Computed values

| crystal | case | theory | remark | result |
|---|---|---|---|---|
| amorphous InGaZnO4 (cooled at 3 K/ps) | O atom (bonded to 2 In and 1 Ga; 3.71 Å from the defect) at interstitial H (charge +1; as a hydroxyl; nearest metals Zn at 2.4 Å, In at 2.7 Å, Zn at 2.9 Å, Ga at 3.0 Å and Zn at 3.0 Å) | LAK on r2SCAN geometries | such values missed their lab check; a learned potential made the glass; includes a lasting rearrangement of the glass | ¹⁷O quadrupolar coupling constant C_Q 4.58 MHz |
| amorphous phase of In-Ga-Zn-O with 2:1:1 cation stoichiometry | O atom (bonded to 4 In at 2.15 to 2.45 Å), undefected host, quenched structure no. 4 | HSE06 on r2SCAN geometries | such values missed their lab check; a learned potential made the glass | ¹⁷O quadrupolar coupling constant C_Q 2.91 MHz |
| amorphous phase of In-Ga-Zn-O with 1:1:2 cation stoichiometry | O atom (bonded to 1 In, 1 Ga and 2 Zn; to 1 In, 1 Ga and 1 Zn without the defect; 3.98 Å from the defect) at interstitial H (charge -1; as a hydroxyl; nearest metals Zn at 2.3 Å, Zn at 2.4 Å, In at 2.5 Å, Zn at 2.8 Å and Zn at 3.1 Å) | DFT-r2SCAN | such values missed their lab check; a learned potential made the glass; metals trap two of the electrons, and in HSE06 such forms are almost never as stable as charge +1 | ¹⁷O quadrupolar coupling constant C_Q 2.31 MHz; electric field gradient asymmetry parameter 0.46 |